DFT results

Compound & Symmetry & Case & Theory & Remark & Result \\
\hline
CH3C(O)CHC(CH2)O ligand transfer from adsorbed Cu(CH3C(O)CHC(CH2)O)(acac) to the Cu(111) surface leaving adsorbed Cu(acac) & - & acac: acetylacetonate & harmonic transition-state theory on RPBE//rev-vdW-DF2 & - & log10 kf(200 °C) in s⁻¹ 6.7; log10 kf(300 °C) in s⁻¹ 7.7; log10 kf(400 °C) in s⁻¹ 8.3; 300 °C reverse rate constant per site at unit coverages, log10(k/s⁻¹) 6.3 \\
pristine Ru(0001) & - & inhibitor layer of benzotriazole (bound by benzotriazole → C6H5N3*), 1.57 nm² supercell & RPBE//r2SCAN+rVV10 & r2SCAN+rVV10 missed its lab check on layers' densities and losses & saturation packing density, limited by available sites or by a loss of over 2.1 eV in energy gain relative to the first molecule 2.5 molecules per nm² \\
Si4O5N2/Si(001) interface & - & Si dangling bond (backed by three Si, a centre of the Pb family) near the interface, 0.9 Å into the Si from interface 1, total charge 0, reaction: Si• + H2 → Si-H + H & LC-ωPBE & one path at one site in one model; the released atom ends up bonded, not free; the reactants have a lower arrangement; the same calculation in HSE06 missed its lab check & Ea (forward) 0.52 eV; reaction energy -0.04 eV \\
SrRh6As4 & P-6m2 & r2SCAN structure & LAK & - & ballistic-limit conductance per cross-sectional area, current crossing the (0001) plane 0.410 ×10¹⁵ S/m²; ballistic-limit conductance per cross-sectional area, current crossing the (10-10) plane 0.385 ×10¹⁵ S/m²; ballistic-limit conductance per cross-sectional area, current crossing the (11-20) plane 0.394 ×10¹⁵ S/m²; ballistic-limit conductance per cross-sectional area, current crossing the (10-11) plane 0.398 ×10¹⁵ S/m² \\
gas-phase reaction SbEtCl2 → SbCl2 + Et & - & - & a collision-limit estimate on PBE0-D3(BJ) & not checked against measurements & log10 of an upper bound on the high-pressure rate constant in s⁻¹ at 200 °C -5.5; log10 of an upper bound on the high-pressure rate constant in s⁻¹ at 300 °C -1.1; log10 of an upper bound on the high-pressure rate constant in s⁻¹ at 400 °C 2.0 \\
anatase-type TiO2 with Si occupying 1 of the Ti sites in 8 formula units & - & film orientation: (101), biaxial strain: 0%, space group: P-42m, axes: ideal anatase cell & PBEsol on r2SCAN+rVV10 geometries & not checked against measurements & site-averaged aa component of the O Born effective charge tensor -3.04 e; avg. O Born effective charge (BEC, bb component) -3.04 e; mean Z*cc(O) -2.71 e \\
Ag2InSc & Fm-3m, No. 225 & r2SCAN-relaxed structure & r2SCAN + SOC + Boltzmann transport with a constant relaxation time & the same calculation in r2SCAN missed its lab check on Hall coefficients for a constant mean free path; the mean Hall coefficient's sign depends on the scattering that is assumed & ordinary Hall coefficient R0 in the weak-field limit at 295 K (negative for electron-like carriers) -0.461 ×10⁻¹⁰ m³/C \\
wurtzite GaN & P63mc & Ge on N's site, charge +2, spin 3/2, about C3v symmetry, nucleus: N with 4 Ga at 1.90 to 1.97 Å, 3.25 Å from the atom with the most spin, mean of 6 alike & PBEsol on HSE06 geometries & - & ¹⁴N Fermi contact hyperfine constant 2.86 MHz; b(¹⁴N) in A∥ = a + 2b 1.48 MHz; ¹⁴N nuclear quadrupole coupling constant 0.42 MHz; net spin within the atom's Voronoi cell 0.086 electrons \\
gas-phase dissociation Mg(OH)(OEt) → Mg(OEt) + OH & - & - & ωB97M-V//ωB97X-D3(BJ) & not checked against measurements & dissociation energy at 0 K 4.68 eV \\
gaseous MgBr2 & - & name: magnesium dibromide & ωB97M-V//ωB97X-D3(BJ) & - & vertical ionization potential 10.73 eV \\
quartz (O2Si) & P3221, No. 154 & C–C defect pair (C_O–C_Si), charge -1, spin 1/2, about C1 symmetry, nucleus: C with 1 C at 1.50 Å and 2 Si at 1.85 to 2.08 Å, part of the defect and with the most spin & r2SCAN on HSE06 geometries & this charge is never the stable one; in a test radical the isotropic part was over 25% off the all-electron value & A_iso(¹³C) 157 MHz; ¹³C anisotropic hyperfine parameter b (A∥ = a + 2b) 73.3 MHz \\
bare Al(111) surface & - & surface Al atom (bonded to 11 Al, and to Mo of the adsorbate; 2.3 Å below the adsorbate-free surface's top heavy atom; one of 2 alike) beside the adsorbed product of the step MoO2Cl* → MoO2* + Cl* (earlier: MoO2Cl2 dissociates at its bond to Cl), at a coverage of 0.91/nm² & PBEsol ΔSCF on r2SCAN+rVV10 geometries & its lab check passed, but had no case like this; the product may have lower forms & binding energy of the Al 2p3/2 photoemission line (zero at the Fermi level, calibrated using one measured line) 72.50 eV; Al 2p3/2 binding energy shift relative to the substrate peak -0.14 eV \\
a-InGaZnO (In:Ga:Zn = 1:1:2) & - & In atom (bonded to 5 O and 1 H; to 5 O without the defect; 2.42 Å from the defect) at interstitial H (charge -1; as H on metal; nearest metals Ga at 1.6 Å, Ga at 2.4 Å, In at 2.4 Å, Zn at 2.5 Å and Zn at 3.2 Å) & HSE06 on r2SCAN geometries & such values missed their lab check, which had only other elements; a learned potential made the glass; usually not the lowest form at this charge; the sign means little, as η is near 1 & ¹¹⁵In quadrupolar coupling constant C_Q 226 MHz \\
reduced-density amorphous InGaZnO4 (ρ = 5.53 g cm⁻³) & - & Ga atom (bonded to 4 O; 3.75 Å from the defect) at an O vacancy (charge +2; the missing O was bonded to 1 Ga and 2 Zn; nearest metals Zn at 2.3 Å, Ga at 2.3 Å, Ga at 3.0 Å, Zn at 3.2 Å and Ga at 3.8 Å) & LAK on r2SCAN geometries & such values missed their lab check; a learned potential made the glass; includes a lasting rearrangement of the glass & ⁷¹Ga C_Q -12.7 MHz \\
gas-phase dissociation MoOCl(NMe2) → MoOCl + NMe2 & - & - & PBE0-D3(BJ)//ωB97X-D3(BJ) & not checked against measurements; a ground state's spin is unsure & dissociation energy at 0 K 3.27 eV \\
Au & Fm-3m, No. 225 & cleavage along a (111) plane doped with In at Au sites, indium sheet concentration 3.39/nm², equivalent to 1 in every 4 primitive planar cells, neutral supercell, split at an interlayer distance of 2.38 Å & PBEsol on rescaled r2SCAN geometries & not checked against measurements & change in rigid work of separation per In atom relative to the pure crystal -0.52 eV; ideal cleavage strength (rigid separation, estimated at the opening where the r2SCAN stress peaks) 13.0 GPa; relative change in cohesive strength vs. the pure crystal (estimated at the r2SCAN peak-stress separation) -16.2 % \\
amorphous Si3N4, surface groups: 4.3 NH2/nm² + 4.3 NH/nm² & - & reaction MoOF4 → MoOF3* + F* (opening one of the surface's Si-N bonds), 1.16 nm² supercell & optB88-vdW//r2SCAN+rVV10 & r2SCAN+rVV10 missed its lab check on barriers; its edge-sharing tetrahedra may be unusually reactive; one patch of a glass that a learned potential made; the slab has a lower form & apparent activation energy relative to the separated reactants -0.82 eV \\
(OH + H)/Si(100)-(2×1) (one pair per dimer, all OH on one side of the row) & - & Cl atom (in Cl3Hf; bonded to Hf; one of 3 alike) of the adsorbed product of the step O-H* + HfCl4 → O-HfCl3* + HCl, at a coverage of 0.85/nm² & HSE06 ΔSCF on r2SCAN+rVV10 geometries & its lab check passed, but had no case like this; the product may have lower forms & Cl 2p3/2 BE (vs. E_vac of the adsorbate-free surface, one-point calibration to experiment) 203.63 eV \\
EI fragmentation PH(CF3) + e⁻ → [CF3]⁺ + PH + 2e⁻ (gas phase) & - & - & B2GP-PLYP-D3(BJ)//ωB97X-D3(BJ) & not checked against measurements & thermochemical onset at 0 K 11.82 eV \\
a shorted capacitor of polar (Pca21) ZrO2 (001) between B-ended ZrB2(0001) electrodes & - & 8 cation planes thick, AlB2-type ZrB2 strained to fit the film, abrupt single-domain model, polarization counted from cubic fluorite & r2SCAN+rVV10 & not checked against measurements & principal strain ε_min of the electrode constrained to the film lattice (negative if compressive) -4.1 %; principal strain ε_max of the electrode constrained to the film lattice (negative if compressive) -3.9 % \\
gas-phase dissociative electron attachment e⁻ + MgH(tBu) → Mg(tBu) + H⁻ & - & - & ωB97M-V//ωB97X-D3(BJ) & not checked against measurements & thermochemical onset at 0 K 2.15 eV \\
wurtzite AlN co-doped with Zn (12.5% of cation sites) and Si (12.5% of cation sites) & - & unstressed, one Al36Zn6Si6N48 SQS, uniform polarity inversion across the flat-layer hexagonal state & r2SCAN+rVV10 & not checked against measurements & ΔEsw (switching barrier) 288.1 meV per formula unit; ΔE between final and initial polarization states, E_final − E_initial, with dopants kept on their original sites -1.5 meV per formula unit; switched charge density along c divided by two (Ps) 137.3 μC/cm2 \\
AsGa & F-43m, No. 216 & shear displacement of 1/2[1-10] across the (111) slip plane, shuffle-type slip, 10×10²⁰ e⁻/cm³ of free carriers & DFT-r2SCAN & not checked against measurements & unstable SFE with both in-plane and out-of-plane relaxation 892 mJ/m²; u_max/u_slip on the γ-line, relaxed both normal to the plane and sideways 0.5 \\
hydroxylated anatase TiO2(001), with 4.7 terminal OH per nm² & - & reaction OH* + aniline → NHPh* + H2O (surface group's replacement), 1.28 nm² cell & HSE06-D3(BJ)//r2SCAN+rVV10 & not checked against measurements; the barrier may be largely the molecule's release from another site & ΔE‡ (from the adsorbed state) 1.30 eV; TS energy vs. separated reactants 0.11 eV; reverse barrier from the adsorbed products 0.08 eV; overall energy barrier including desorption (largest rise from any state to a later one) 1.47 eV \\
rutile modification of TiO2 & - & (100) film clamped to the lattice of RuO2, space group Pnn2, the ideal rutile cell's axes & r2SCAN+rVV10 & not checked against measurements; undoped rutile TiO2 comes out much too soft & mean polar off-centring of titanium along the a axis 0.000 Å; mean Ti polar displacement ⟨ub⟩ 0.000 Å; mean polar displacement Δ_Ti along c 0.160 Å \\
α-Al2O3 & - & F–vacancy defect pair (F_O–Vac_O), at the energy minimum of the migration path & DFT-HSE06 & the pair may not be bound; a rival form or path lies close; not checked against measurements & lowest eigenvalue of the elastic dipole tensor in charge state +3, with the Fermi level at the VBM (positive for lattice expansion) -0.3 eV; intermediate principal value of the force dipole tensor (elastic dipole, positive for dilation of the crystal) in the +3 charge state, EF at the valence band top 4.2 eV; elastic dipole tensor, max. principal value (q = +3, EF at VBM, > 0 for expansion) 26.9 eV \\
amorphous Si36O75H6 cell representing SiO2 with one OH per six silicon atoms & - & reaction Si-O + H2O → Si-OH + H-O of one molecule with one Si-O bond, at one typical 1.62 Å bond of the attacked SiO4 unit, leaving O shared by 2 Si with a bond angle of 131°, transition-state values & r2SCAN+rVV10 & the glass is a bond-switching model & QTAIM charge of the attacked Si center 3.26 e; Bader charge on the leaving O atom -1.53 e; Bader effective charge of the O atom originating from the molecule -1.43 e; q_Bader(transferred H) 0.66 e \\
monoclinic HfO2 & P21/c, No. 14 & Ag dopant on a Hf site (Ag_Hf), μ_tot(q = -2) = 1 μB, μ_tot(q = -3) = 0 μB & DD-r2SCAN & the host also self-traps holes; such values missed their lab check & spectral width of the emission at T = 0 K (h⁺ capture, initial q = -3) 0.44 eV \\
first TS on the Si–O cleavage pathway for attack of H3PO4 together with H3O⁺ on the SiO2 model cluster Si(OSiH3)F2-OSiH3 in water & - & 3 further explicit waters, etchant at 1 mol/L, its parts already together, associative path; at this point: Si-O forms & ωB97M-V/SMD//B3LYP-D4 & - & Wiberg bond order between the central Si and the leaving O 0.75; net atomic charge of the silicon centre from intrinsic atomic orbitals 2.00 e; IAO-derived partial atomic charge on the O being displaced -1.01 e; Wiberg index of the developing Si···O bond 0.21 \\
second transition state in the aqueous cleavage of the Si-Si bond of Si(SiH3)(OH)2-SiH3 (a cluster model of silicon) by water (helped by H3PO4) & - & 3 further explicit waters, etchant at 1 mol/L, direct path with no adduct; at this point: 3 H transfers & B3LYP-D4/C-PCM & - & Si–Si distance to the leaving group 4.098 Å; modulus of the imaginary frequency ωi 1022 1/cm \\
isolated neutral Mg–Bi diatomic system & - & lowest-energy electronic solution found, vs. two non-interacting atoms & scalar-relativistic r2SCAN & not checked against measurements; lacks spin-orbit coupling, which matters here & pair potential V(r) at r = 1.6 Å 13.26 eV; pair potential V(r) at r = 1.8 Å 6.234 eV; pair potential V(r) at r = 2 Å 2.596 eV; pair potential V(r) at r = 2.2 Å 0.787 eV; pair potential V(r) at r = 2.4 Å -0.004 eV; pair potential V(r) at r = 2.6 Å -0.415 eV \\
a-InGaZnO (In:Ga:Zn = 2:3:1) & - & O atom (bonded to 3 Ga; 3.21 Å from the defect) at interstitial H (charge -1; as a hydroxyl; nearest metals Ga at 2.5 Å, Ga at 2.7 Å, In at 2.8 Å, In at 3.0 Å and Ga at 3.2 Å) & LAK on r2SCAN geometries & such values missed their lab check; a learned potential made the glass; it may ionize in a larger cell; metals trap two of the electrons, and in HSE06 such forms are almost never as stable as charge +1 & ¹⁷O quadrupolar coupling constant C_Q 5.60 MHz \\